First-principles data

Q: What does DFT (PBE) give for galena (PbS) (space group Fm3̄m)?
A: The highest phonon frequency as q → 0 including the nonanalytic term is 204 cm^-1 and the Γ-point LO phonon wavenumber is 204 cm^-1.
When it is measured, the zone-centre LO phonon is 212 cm⁻¹ (NaCl type, 300 K).

Task: estimate the r2SCAN-L result for 1T-Se₂Ti (space group P3̄m1) (remark: the same as without the splitting, since it is a metal in r²SCAN-L).
Answer: highest phonon frequency as q → 0 including the nonanalytic term 292 cm^-1

Q: What does vdW-DF2 give for spinel LiO₄Ti₂ (remark: the same as without the splitting, since it is a metal in vdW-DF2)?
A: The highest phonon frequency as q → 0 including the nonanalytic term is 603 cm^-1.

Task: estimate the DFT (PBE) result for Ca12Al14O33 (space group I-4).
Answer: highest phonon frequency as q → 0 including the nonanalytic term 893 cm^-1